formula  case  method  remark  result
w-Ga0.75Sc0.25N with mutually compensating cation and nitrogen vacancies (2.08% and 2.08% of the respective sublattices)  stress-free, one quasi-random Ga35Sc12N47 cell, lowest unconstrained path found for polarization reversal in 48 formula units  r2SCAN+rVV10  -  volume per cation site (at the transition state) 24.58 Å³; c/a ratio (at the transition state) 1.603; calculated band gap (at the transition state) 1.66 eV
wurtzite GaN  point defect Ga_{N}, net spin 0 μB at charge +4 and 1 μB at charge +3  HSE06  one charge is never the lowest (negative U); such values missed their lab check  emission width at 0 K (electron capture at charge +4) 0.38 eV
the gas-phase reaction GeH2(NH2Me) → GeH2 + MeNH2  -  r2SCAN-D4//PBE0-D3(BJ)  not checked against measurements  bond dissociation enthalpy at 298 K 121.6 kJ/mol
AlN(10-10) slab, initially bare, with Cl surface coverage of 8.6 atoms per square nanometre  0.93 nm² cell  r2SCAN+rVV10  a rebuilt layer, which a real surface needn't reach; from a provisional projection  mean ICOHP of the intact back bonds to Al before the modification (surface N bonded to 1 Cl of the added atoms) -6.81 eV; mean ICOHP of the intact back bonds to Al after the modification (surface N bonded to 1 Cl of the added atoms) -5.35 eV
amorphous ternary oxide containing indium and gallium in a mole ratio of 3 to 1  O atom (bonded to 2 In and 1 Ga; 2.76 Å from the defect) at interstitial H (charge -1; as H on metal; nearest metals In at 1.8 Å, In at 2.1 Å, In at 3.1 Å, In at 3.5 Å and In at 3.7 Å)  HSE06 on r2SCAN geometries  such values missed their lab check; a learned potential made the glass; usually not the lowest form at this charge  quadrupole coupling C_Q of ¹⁷O 5.67 MHz
non-crystalline In–Ga–Zn oxide with [In]:[Ga]:[Zn] = 3:1:1  In atom (bonded to 6 O; 4.00 Å from the defect) at an O vacancy holding two H (charge 0; as two H on metals; the missing O was bonded to 2 In and 2 Zn; nearest metals Zn at 1.9 Å, In at 2.2 Å, Zn at 2.5 Å, In at 2.5 Å and Zn at 3.0 Å)  r²SCAN  not checked against measurements; a learned potential made the glass; with the core hole its sign may differ  initial-state In 1s binding-energy shift (relative to its element's mean in the defect-free film) -0.11 eV; initial-state In 1s binding-energy shift (relative to the same atom without the defect) -0.02 eV
non-crystalline In–Ga–Zn oxide with [In]:[Ga]:[Zn] = 5:1:3  In atom (bonded to 5 O; to 6 O without the defect; 2.31 Å from the defect) at an O vacancy (charge +2; the missing O was bonded to 3 In and 1 Ga; nearest metals In at 2.3 Å, In at 2.3 Å, Ga at 2.5 Å, In at 2.6 Å and In at 3.4 Å)  HSE06 on r2SCAN geometries  such values missed their lab check, which had only other elements; a learned potential made the glass  quadrupole coupling C_Q of ¹¹⁵In 121 MHz
monoclinic HfO2  point defect Au_{i}, net spin 0 μB at charge +3 and 1 μB at charge +2  HISS  one charge is never the lowest (negative U); the host also self-traps holes; such barriers missed their lab check, and real ones can be far lower  classical capture barrier from the configuration-coordinate curves (hole capture at charge +2) 0.36 eV; Marcus capture barrier (hole capture at charge +2) 0.26 eV
O interstitial in amorphous In-Ga-Zn-O (In:Ga:Zn = 10:1:1)  at a site where it rests at charge 0 as a peroxide ion, with O bonded to Ga at 1.87 Å, In at 2.24 Å, and O bonded to In at 2.21 Å, In at 2.30 Å  HISS  a learned potential made the glass; not checked against measurements, and a related check on crystals missed; a single hole may be bound too weakly; one site in one model  effective correlation energy U -1.40 eV
amorphous ternary oxide containing indium and zinc in a mole ratio of 1 to 5  In atom (bonded to 5 O; 3.76 Å from the defect) at an O vacancy holding one H (charge -1; as H on metal; the missing O was bonded to 4 Zn; nearest metals Zn at 1.8 Å, Zn at 1.9 Å, Zn at 2.4 Å, Zn at 2.6 Å and Zn at 3.2 Å)  HSE06 on r2SCAN geometries  such values missed their lab check, which had only other elements; a learned potential made the glass; it may ionize in a larger cell; metals trap two of the electrons, and in HSE06 such forms are almost never as stable as charge +1  quadrupole coupling C_Q of ¹¹⁵In -116 MHz
interstitial hydrogen impurity just beneath the (0001) face of ruthenium  1.7 H atoms/nm², most stable site 2.15 to 4.3 Å deep  rev-vdW-DF2  -  largest displacement of a host atom 0.05 Å; strain energy of the host lattice 0.11 eV
HF-mediated hydrolytic cleavage of the Si–Cl bond of Si(OH)3-Cl in water  3 further explicit waters, etchant at 1 mol/L, an alternative to the lowest path found, associative path  ωB97M-V/SMD//B3LYP-D4  this method missed its lab check  Gibbs energy barrier at 25 °C (largest rise from the reactants or any minimum reached first) 51.5 kJ/mol
pair of neutral O and V atoms in vacuum  lowest electronic state found, head-on collision, by centre-of-mass energy  scalar-relativistic ωB97M-V  not checked against measurements  distance of closest approach (at 1 eV) 1.192 Å; distance of closest approach (at 3 eV) 1.156 Å; distance of closest approach (at 10 eV) 1.064 Å; distance of closest approach (at 30 eV) 0.918 Å; distance of closest approach (at 100 eV) 0.726 Å; distance of closest approach (at 300 eV) 0.555 Å
pair of neutral Kr and I atoms in vacuum  lowest electronic state found, classical scattering by the repulsive part of the potential, by centre-of-mass energy  scalar-relativistic PBE0  not checked against measurements  momentum-transfer cross section (at 100 eV) 5.66 Å²; momentum-transfer cross section (at 300 eV) 3.42 Å²; momentum-transfer cross section (at 1000 eV) 1.85 Å²; momentum-transfer cross section (at 3000 eV) 0.963 Å²
p(2×2)-O/Ir(111) (0.25 ML, fcc hollow)  C atom (bonded to F, and to O and Ir of the surface) of intact adsorbed CF, coverage 0.98 per nm²  r2SCAN on r2SCAN+rVV10 geometries  at best metastable, as a reacted form is lower; a bond of the surface opens  Bader charge of C (ground state) 1.42 e; Bader charge of C (with the core hole, counting its charge) 0.51 e; adsorbate's gain of Bader electrons with the core hole (which overstates the charge transfer) 1.59
scission of chemisorbed CHOH into adsorbed HCO and adsorbed H on CsCl-type RuSi(110) with Ru/Si termination  -  r2SCAN+rVV10//rev-vdW-DF2  the same calculation in rev-vdW-DF2 missed its lab check  activation barrier from the adsorbed reactant 0.67 eV